crystal  symmetry  system  theory  remark  result
Fe₂Pd₃Pt₃  Fmmm, no. 69  -  DFT (LDA)  not the ground state  ΔHf -0.10 eV atom⁻¹
MnPdNi₄  F4̄3m, no. 216  neutral Ni-on-Pd antisite (Ni(Pd)), 24-atom cell  PBEsol+DMFT  -  largest long-lived d-shell local moment in the paramagnetic state 3.842 Bohr magnetons; largest unscreened (instantaneous) d-shell local moment 3.952 Bohr magnetons
LaCuIrGe₂  I4̄m2, no. 119  -  DFT-PBEsol  -  ΔHf -0.61 eV atom⁻¹
lambda-MnO₂  -  -  PBEsol+SOC  not the ground state  total magnetic moment per atom 1.00 μ_B/atom
W₂CoPt₅  Amm2, no. 38  -  DFT-r2SCAN  -  theoretical density 19.73 g cm⁻³; avg. NN distance rNN 2.657 angstrom; unit-cell parameter a 4.541 angstrom; b-axis lattice constant 5.447 angstrom; lattice parameter c 9.540 angstrom; avg. distance from Co to its 12 NNs 2.745 angstrom
VGa₂O₄  Imma, no. 74  neutral O self-interstitial (Oᵢ), 28-atom cell  DFT-HSE06  -  density of states within about 0.4 eV of the Fermi energy 0.015 states/eV per atom; total magnetic moment per cell 0.000 Bohr magnetons; maximum spin magnetic moment on a single atom 2.266 Bohr magnetons
HfZrNi₄  F4̄3m, no. 216  neutral Hf vacancy (V(Hf)), 24-atom cell  DFT-r2SCAN  -  density of states within about 0.4 eV of the Fermi energy 0.795 states/eV per atom
NaHF₂  Pnnm, no. 58  (001) surface, 5.2 Å film  BLYP  -  IP 7.71 eV
Pb₂O₃  -  (001) thin film, about 9 Å thick  SCAN+rVV10  -  IP 5.38 eV
BeHgZnS3  Imm2  (100) surface, 7.4 Å film  DFT (LDA)  doubtful: it includes the strain energy of another functional's geometry  specific surface energy 0.53 J m⁻²
Mg₂GeO₄  Fddd, no. 70  (001) surface, 8.1 Å film  DFT-HSE06  -  avg. NN distance rNN 1.828 angstrom; slab thickness between the outermost nuclei 6.868 angstrom; min. internuclear distance 1.744 angstrom
FePt₄Ni₃  I4/mmm, no. 139  (100) surface, 9.5 Å film  HSEsol  -  work function Φ 4.79 eV
ZnHg₄SeTe₄  P1, no. 1  -  Stillinger-Weber (force field)  -  polycrystalline transverse sound velocity 1.449 km s⁻¹; Debye temperature from elastic constants 153.7 K
Ba₅Sr₄Mg  P4/mmm, no. 123  (110) surface, 6.1 Å film  DFT-r2SCAN  -  work function Φ 2.37 eV
majindeite (Mg₂Mo₃O₈)  -  La incorporated on the Mo sublattice (La(Mo)), 1 in 6  SCAN  doubtful: it includes the strain energy of another functional's geometry  energy of substitution -0.34 eV
Al₅N₃O₃  Pmm2, no. 25  F incorporated on the O sublattice (F(O)) (2-fold site), 1 in 12  DFT (LDA)  -  calculated largest spacing between adjacent energy levels near the Fermi level 3.650 eV; calculated E_gap (HOMO-LUMO) 0.000 eV
YCu2Zn  Pnma  -  DFT-PBEsol  -  density of states within about 0.4 eV of the Fermi energy 0.511 states/eV per atom; GH 35.85 GPa; modulus of elasticity (Hill average) 95.88 GPa; Poisson's ratio (Voigt–Reuss–Hill average) 0.337; vL (polycrystal) 4.497 km s⁻¹; polycrystalline transverse sound velocity 2.228 km s⁻¹
CdHg₂S₂Se  Cmc2₁, no. 36  (010) surface, 7.3 Å film  PET-MAD-S 1.6 (machine-learned potential)  -  specific surface energy 0.23 J m⁻²
hR6-CaSi₂  -  -  r2SCAN-L  -  density of states within about 0.2 eV of the Fermi energy 0.152 states/eV per atom
cubic spinel CuCr₂O₄  -  neutral H at an interstitial site (Hᵢ), 28-atom cell  DFT-r2SCAN  -  density of states within about 0.4 eV of the Fermi energy 0.386 states/eV per atom; spin polarization around the Fermi energy 99.39 %; total magnetic moment per cell 21 Bohr magnetons; maximum spin magnetic moment on a single atom 2.496 Bohr magnetons
Mg6In2N  Fm-3m  (111) surface, 20.4 Å film  optB86b-vdW  doubtful: it includes the strain energy of another functional's geometry  specific surface energy 0.72 J m⁻²
VPd₉Al₂  P4/mmm, no. 123  Co incorporated on the Pd sublattice (Co(Pd)) (site 1 of 4), 1 in 36  DFT-r2SCAN  -  density of states within about 0.4 eV of the Fermi energy 0.578 states/eV per atom; spin polarization around the Fermi energy 11.68 %; total magnetic moment per cell 5.088 Bohr magnetons; maximum spin magnetic moment on a single atom 2.175 Bohr magnetons
Sc2SbSe  P-6m2  -  HISS  -  density of states within about 0.4 eV of the Fermi energy 0.335 states/eV per atom
CaIr2SiGe  P4/nmm  (100) surface, 8.3 Å film  DFT-HSE06  -  density of states within about 0.2 eV of the Fermi energy 0.262 states/eV per atom
Hf₂Zr₂SnSe₁₀  P3̄m1, no. 164  -  r2SCAN+D3(BJ)  -  unit-cell parameter a 3.777 angstrom; lattice parameter c 30.99 angstrom
Hf₃ZrNb₂N₆  P6̄m2, no. 187  neutral Nb-on-Hf antisite (Nb(Hf)) (site 2 of 2), 48-atom cell  MS-PBEl  -  density of states within about 0.4 eV of the Fermi energy 0.354 states/eV per atom
WMoGeSi₃  Cmcm, no. 63  (010) surface, 7.9 Å film  HISS  -  work function Φ 4.66 eV
SrAl2Te4  I422  neutral Te vacancy, 28-atom cell, from the pure elements  DFT-PBEsol  -  energy of formation 2.34 eV
Ca3GeN3  R-3  P substituting for N, 1 in 12  RS-DDH  -  calculated largest spacing between adjacent energy levels near the Fermi level 1.508 eV; calculated E_gap (HOMO-LUMO) 1.508 eV
TiNb  I4/mmm, no. 139  neutral Nb vacancy (V(Nb)) (site 2 of 2), 32-atom cell  DFT-r2SCAN  -  mean outward relaxation of the nearest neighbours around the defect -0.190 angstrom; maximum host-atom displacement 0.316 angstrom
InAlAsSb  P3m1, no. 156  (112̄0) surface, 10.8 Å film  WC  doubtful: it includes the strain energy of another functional's geometry  specific surface energy 0.46 J m⁻²
Cu₄Ni  I4/m, no. 87  -  PET-OMat-S (machine-learned potential)  -  volume 11.5 A^3/atom